DFT results

## periodic (100) heterostructure of rutile-structured TiO2 and GeO2, 1/3 cation-layer stacking, stress-free P2/m structure, axes of ideal rutile, monodomain, clamped-cell response at 0 K
DFT-PBEsol results
remark: the same calculation in r2SCAN+rVV10 missed its lab check; undoped rutile TiO2 comes out much too soft
⟨εs⟩: 44.5
out-of-plane εs: 21.0
static dielectric constant along a: 21.0
total (electronic + ionic) dielectric constant along b: 23.3
zero-frequency relative permittivity for E ∥ c: 89.0

## t-phase HfO2 (space group P42/nmc), in-plane cell vectors of the polar phase's (111) plane scaled by -3% biaxial strain, own orientation of lowest energy
DFT-PBEsol results
remark: the same calculation in r2SCAN+rVV10 missed its lab check; the tetragonal cell is distorted, and is tetragonal only on average
εr^S (static, mean): 21.0
static κ normal to the film at fixed strain, fourfold axis about 55° off the film normal: 11.9
minimum principal static dielectric constant (clamped, constant strain): 11.8
middle principal static relative permittivity at fixed strain: 16.7
maximum principal value of the clamped static dielectric tensor (constant strain): 34.5

## rutile TiO2 with 1 Mg_Ti and 1 V_O per 8-f.u. cell, minimum-energy arrangement among those tried, cell and ions relaxed to zero stress, Cm, a ≤ b along the undistorted rutile axes, single-domain state, fixed cell, 0 K
DFT-PBEsol results
remark: the same calculation in r2SCAN+rVV10 missed its lab check; the cell is polar, so this may be a frozen ferroelectric's response; undoped rutile TiO2 comes out much too soft
⟨εs⟩: 104
static dielectric constant along a: 87.3
total (electronic + ionic) dielectric constant along b: 87.3
zero-frequency relative permittivity for E ∥ c: 138

## Ti-site-substituted CaTiO3 in the perovskite structure (4 Sn per 8 f.u.), one special quasirandom structure, stress-free geometry, space group P1, pseudocubic a ≤ b ≤ c, mechanically clamped single domain at 0 K
DFT-PBEsol results
remark: the same calculation in r2SCAN+rVV10 missed its lab check; the cell is polar, so this may be a frozen ferroelectric's response; r2SCAN+rVV10 overestimates undoped CaTiO3's permittivity
⟨εs⟩: 37.2
static dielectric constant along a: 55.4
total (electronic + ionic) dielectric constant along b: 27.5
zero-frequency relative permittivity for E ∥ c: 28.6

## Hf0.5Zr0.5O2:Y (Pca2₁, 6.25% cation-site substitution, 1.56% of O sites vacant for charge balance), (001) epitaxial film, -1% biaxial strain, alloy modeled by one Hf15Zr15Y2O63 SQS
DFT (r2SCAN) results
remark: not checked against measurements
εr^S (static, mean): 22.7
through-thickness static dielectric constant at fixed strain: 24.8
average high-frequency dielectric constant ε∞: 4.80
static dielectric constant along the long a axis at fixed strain: 19.7
b-axis static k value at fixed strain: 23.6
ε33^S (static, polar axis c): 24.8

## ZrO2:Dy (Pca2₁, 12.5% cation-site substitution, 3.12% of O sites vacant for charge balance), zero stress, one Zr28Dy4O62 special quasirandom structure (SQS)
DFT (LDA) results
remark: a more distorted form of the stress-free polar phase is lower
εr^S (static, mean): 28.0
static dielectric constant along the long a axis at fixed strain: 20.6
b-axis static k value at fixed strain: 25.8
ε33^S (static, polar axis c): 37.4

## Pb-doped m-HfO2 (P21/c), 6.25 cat% Pb, with 3.12% compensating O vacancies, zero stress, one Hf30Pb2O62 special quasirandom structure (SQS)
DFT-PBEsol results
εr^S (static, mean): 19.4
minimum principal static dielectric constant (clamped, constant strain): 16.7
middle principal static relative permittivity at fixed strain: 20.0
maximum principal value of the clamped static dielectric tensor (constant strain): 21.7

## monoclinic Hf0.5Zr0.5O2 (P21/c) alloyed with Si at 9.38% of the metal sites, zero stress, one Zr15Hf14Si3O64 special quasirandom structure (SQS)
DFT (r2SCAN) results
remark: the monoclinic phase is strongly distorted
εr^S (static, mean): 19.4
minimum principal static dielectric constant (clamped, constant strain): 16.5
middle principal static relative permittivity at fixed strain: 19.5
maximum principal value of the clamped static dielectric tensor (constant strain): 22.2

## anatase TiO2 co-doped with 2 Mg and 4 Ta on Ti sites per 12 formula units, lowest-energy config. found, stress = 0, SG P-1, ideal anatase axes, a ≤ b, single domain, const. strain, T = 0 K
r²SCAN+rVV10 with PBEsol's Born charges and ε∞ results
remark: this method missed its lab check
⟨εs⟩: 33.7
static dielectric constant along a: 44.4
total (electronic + ionic) dielectric constant along b: 37.6
zero-frequency relative permittivity for E ∥ c: 19.2

## polar orthorhombic (Pca21) HfO2 with Gd on 12.5% of the cation sites and compensating vacancies on 3.12% of the O sites, (001) film at +2% biaxial strain, one quasi-random Hf28Gd4O62 cell
DFT-PBEsol results
remark: not checked against measurements
εr^S (static, mean): 26.2
through-thickness static dielectric constant at fixed strain: 29.0
average high-frequency dielectric constant ε∞: 4.98
static dielectric constant along the long a axis at fixed strain: 21.8
b-axis static k value at fixed strain: 27.7
ε33^S (static, polar axis c): 29.0

## monoclinic HfO2 (P21/c) alloyed with Sn at 18.8% of the metal sites, zero stress, one Hf26Sn6O64 special quasirandom structure (SQS)
DFT (r2SCAN) results
εr^S (static, mean): 18.3
minimum principal static dielectric constant (clamped, constant strain): 14.5
middle principal static relative permittivity at fixed strain: 18.6
maximum principal value of the clamped static dielectric tensor (constant strain): 21.9

## (Y, W) co-doped rutile TiO2 with 2 Y and 1 W on Ti sites in 8 formula units, minimum-energy arrangement among those tried, cell and ions relaxed to zero stress, Imm2, a ≤ b along the undistorted rutile axes, single-domain state, fixed cell, 0 K
DFT (LDA) results
remark: the same calculation in r2SCAN+rVV10 missed its lab check; the cell is polar, so this may be a frozen ferroelectric's response; undoped rutile TiO2 comes out much too soft
⟨εs⟩: 45.2
static dielectric constant along a: 44.4
total (electronic + ionic) dielectric constant along b: 44.4
zero-frequency relative permittivity for E ∥ c: 46.9

## monoclinic (P21/c) HfO2 with N on 3.12% of the anion sites and F on 3.12% of the anion sites, Hf32O60N2F2 supercell, cell shape and volume relaxed to zero stress
hybrid DFT (HSE06) results
εr^S (static, mean): 16.8
minimum principal static dielectric constant (clamped, constant strain): 14.5
middle principal static relative permittivity at fixed strain: 17.5
maximum principal value of the clamped static dielectric tensor (constant strain): 18.4

## ferroelectric orthorhombic (Pca2_1) ZrO2 with 1.56% uncompensated oxygen vacancies (per O site), (111) film, biaxial misfit strain -2%, Zr32O63 computational cell
DFT (LDA) results
remark: not checked against measurements
εr^S (static, mean): 23.5
through-thickness static dielectric constant at fixed strain: 24.6
average high-frequency dielectric constant ε∞: 5.77
static dielectric constant along the long a axis at fixed strain: 20.4
b-axis static k value at fixed strain: 25.0
ε33^S (static, polar axis c): 25.1

## Pb-doped m-ZrO2 (P21/c), 9.38 cat% Pb, with 4.69% compensating O vacancies, zero stress, one Zr29Pb3O61 special quasirandom structure (SQS)
r²SCAN+rVV10 results
εr^S (static, mean): 21.8
minimum principal static dielectric constant (clamped, constant strain): 18.6
middle principal static relative permittivity at fixed strain: 23.2
maximum principal value of the clamped static dielectric tensor (constant strain): 23.6

## polar orthorhombic (Pca21) Hf0.5Zr0.5O2 with Sn on 6.25% of the cation sites, (001) film at -2% biaxial strain, one quasi-random Hf15Zr15Sn2O64 cell
DFT-PBEsol results
remark: not checked against measurements
εr^S (static, mean): 22.3
through-thickness static dielectric constant at fixed strain: 23.7
average high-frequency dielectric constant ε∞: 5.33
static dielectric constant along the long a axis at fixed strain: 19.6
b-axis static k value at fixed strain: 23.5
ε33^S (static, polar axis c): 23.7

## polar orthorhombic (Pca21) ZrO2 with Gd on 3.12% of the cation sites and Nb on 3.12% of the cation sites, stress-free, one quasi-random Zr30GdNbO64 cell
DFT (LDA) results
εr^S (static, mean): 25.0
static dielectric constant along the long a axis at fixed strain: 21.7
b-axis static k value at fixed strain: 27.4
ε33^S (static, polar axis c): 26.1

## Ruddlesden-Popper Sr2TiO4, (001) film at -3% biaxial strain, space group Cmce, the ideal Ruddlesden-Popper cell's axes a ≤ b, single domain at 0 K and fixed strain
r²SCAN+rVV10 with PBEsol's Born charges and ε∞ results
remark: this method missed its lab check
⟨εs⟩: 33.7
out-of-plane static dielectric constant: 23.4
static dielectric constant along a: 38.9
total (electronic + ionic) dielectric constant along b: 38.9
zero-frequency relative permittivity for E ∥ c: 23.4

## Hf0.5Zr0.5O2:Ba (Pca2₁, 6.25% cation-site substitution, 3.12% of O sites vacant for charge balance), (111) epitaxial film, -2% biaxial strain, alloy modeled by one Hf15Zr15Ba2O62 SQS
DFT-PBEsol results
remark: not checked against measurements
εr^S (static, mean): 25.6
through-thickness static dielectric constant at fixed strain: 29.2
average high-frequency dielectric constant ε∞: 5.27
static dielectric constant along the long a axis at fixed strain: 21.8
b-axis static k value at fixed strain: 23.9
ε33^S (static, polar axis c): 31.1

## tetragonal (P42/nmc) ZrO2 doped with Al on 6.25% of the cation sites, with compensating vacancies on 1.56% and uncompensated vacancies on 3.12% of the O sites, zero stress, one Zr30Al2O61 special quasirandom structure (SQS)
hybrid DFT (HSE06) results
remark: the same calculation in r2SCAN+rVV10 missed its lab check
εr^S (static, mean): 40.7
minimum principal static dielectric constant (clamped, constant strain): 20.2
middle principal static relative permittivity at fixed strain: 45.9
maximum principal value of the clamped static dielectric tensor (constant strain): 56.0

## rutile TiO2 with 2 Ga_Ti and 1 V_O per 8-f.u. cell, film orientation: (001), biaxial strain: -2%, space group: Cm, configuration: lowest in energy found, axes: ideal rutile with a ≤ b, conditions: single domain, 0 K, fixed strain
DFT (LDA) results
remark: the same calculation in r2SCAN+rVV10 missed its lab check; functionals disagree on whether it's polar; undoped rutile TiO2 comes out much too soft
⟨εs⟩: 220
out-of-plane static dielectric constant: 52.2
static dielectric constant along a: 305
total (electronic + ionic) dielectric constant along b: 305
zero-frequency relative permittivity for E ∥ c: 52.2

## polar o-Hf0.5Zr0.5O2 co-doped with cation-site Nb (12.5%) and anion-site N (6.25%), zero stress, one Hf14Zr14Nb4O60N4 special quasirandom structure (SQS)
r²SCAN+rVV10 results
εr^S (static, mean): 25.5
static dielectric constant along the long a axis at fixed strain: 21.9
b-axis static k value at fixed strain: 27.1
ε33^S (static, polar axis c): 27.5

## ZrO2:Bi (Pca2₁, 18.8% cation-site substitution, 4.69% of O sites vacant for charge balance), zero stress, one Zr26Bi6O61 special quasirandom structure (SQS)
r²SCAN+rVV10 results
remark: a more distorted form of the stress-free polar phase is lower
εr^S (static, mean): 29.0
static dielectric constant along the long a axis at fixed strain: 24.9
b-axis static k value at fixed strain: 29.5
ε33^S (static, polar axis c): 32.7

## tetragonal P42/nmc ZrO2 with Si and Ti substituting 6.25% and 6.25% of the cations, respectively, zero stress, one Zr28Si2Ti2O64 special quasirandom structure (SQS)
r²SCAN+rVV10 results
remark: this method missed its lab check; the tetragonal cell is distorted, and is tetragonal only on average; the cell is held, and may deform if free
εr^S (static, mean): 45.5
minimum principal static dielectric constant (clamped, constant strain): 19.3
middle principal static relative permittivity at fixed strain: 49.7
maximum principal value of the clamped static dielectric tensor (constant strain): 67.6

## Ce-doped polar orthorhombic ZrO2 (Pca2₁) with Ce on 12.5% of cation sites, (001) epitaxial film, 0% biaxial strain, alloy modeled by one Zr28Ce4O64 SQS
r²SCAN+rVV10 results
remark: not checked against measurements
εr^S (static, mean): 28.0
through-thickness static dielectric constant at fixed strain: 31.6
average high-frequency dielectric constant ε∞: 5.31
static dielectric constant along the long a axis at fixed strain: 23.3
b-axis static k value at fixed strain: 28.9
ε33^S (static, polar axis c): 31.6

## rutile TiO2, (101) film strained 50% of the way to the lattice of SnO2, space group P1, the ideal rutile cell's axes, single domain at 0 K and fixed strain
r²SCAN+rVV10 with PBEsol's Born charges and ε∞ results
remark: this method missed its lab check; its symmetry isn't settled; undoped rutile TiO2 comes out much too soft
⟨εs⟩: 254
out-of-plane static dielectric constant: 235
static dielectric constant along a: 190
total (electronic + ionic) dielectric constant along b: 172
zero-frequency relative permittivity for E ∥ c: 400

## Ti-site-substituted SrTiO3 in the perovskite structure (1 Zr per 4 f.u.), monodomain P1 phase in a (001) film, misfit strain um = +2%, pseudocubic axes a ≤ b, constant-strain conditions, T = 0 K
DFT (LDA) results
remark: the same calculation in r2SCAN+rVV10 missed its lab check; for one orientation of the dopants; the cell is polar, so this may be a frozen ferroelectric's response; omits the quantum motion that keeps real SrTiO3 non-polar
⟨εs⟩: 67.5
out-of-plane static dielectric constant: 85.7
static dielectric constant along a: 56.0
total (electronic + ionic) dielectric constant along b: 61.0
zero-frequency relative permittivity for E ∥ c: 85.7

## (Al, V) co-doped rutile TiO2 with 1 Al and 1 V on Ti sites in 8 formula units, stress-free P1 phase, most stable arrangement tested, ideal rutile frame with a ≤ b, single-domain state at fixed strain and 0 K
DFT (LDA) results
remark: the same calculation in r2SCAN+rVV10 missed its lab check; the cell is polar, so this may be a frozen ferroelectric's response; undoped rutile TiO2 comes out much too soft
⟨εs⟩: 64.3
static dielectric constant along a: 59.7
total (electronic + ionic) dielectric constant along b: 65.1
zero-frequency relative permittivity for E ∥ c: 68.2

## Hf0.5Zr0.5O2:Y (Pca2₁, 12.5% cation-site substitution, 3.12% of O sites vacant for charge balance), (111) epitaxial film, -2% biaxial strain, alloy modeled by one Hf14Zr14Y4O62 SQS
DFT (LDA) results
remark: not checked against measurements
εr^S (static, mean): 23.5
through-thickness static dielectric constant at fixed strain: 24.1
average high-frequency dielectric constant ε∞: 5.15
static dielectric constant along the long a axis at fixed strain: 19.9
b-axis static k value at fixed strain: 23.7
ε33^S (static, polar axis c): 26.9

## Sc-doped m-Hf0.5Zr0.5O2 (P21/c), 6.25 cat% Sc, with 1.56% compensating O vacancies, 0% biaxial strain relative to the polar phase's (111) plane, lowest-energy orientation for this phase, one Hf15Zr15Sc2O63 SQS cell
r²SCAN+rVV10 results
remark: not checked against measurements; the monoclinic phase is strongly distorted
εr^S (static, mean): 25.1
εr,⊥ (static, clamped), long axis ~55° and twofold axis ~55° to the film's normal, normal within its acute angle: 22.7
average high-frequency dielectric constant ε∞: 4.68
minimum principal static dielectric constant (clamped, constant strain): 16.5
middle principal static relative permittivity at fixed strain: 23.5
maximum principal value of the clamped static dielectric tensor (constant strain): 35.2

## P42/nmc HfO2 containing 3.12 cation% Gd, 3.12 cation% Sc and compensating vacancies on 1.56% of O sites, zero stress, one Hf30GdScO63 special quasirandom structure (SQS)
DFT (r2SCAN) results
remark: the same calculation in r2SCAN+rVV10 missed its lab check; the tetragonal cell is distorted, and is tetragonal only on average
εr^S (static, mean): 34.0
minimum principal static dielectric constant (clamped, constant strain): 19.1
middle principal static relative permittivity at fixed strain: 35.8
maximum principal value of the clamped static dielectric tensor (constant strain): 47.1

## tetragonal P42/nmc ZrO2 with La and Nb substituting 12.5% and 12.5% of the cations, respectively, zero stress, one Zr24La4Nb4O64 special quasirandom structure (SQS)
r²SCAN+rVV10 results
remark: this method missed its lab check; the tetragonal cell is distorted, and is tetragonal only on average
εr^S (static, mean): 36.2
minimum principal static dielectric constant (clamped, constant strain): 24.4
middle principal static relative permittivity at fixed strain: 41.4
maximum principal value of the clamped static dielectric tensor (constant strain): 42.9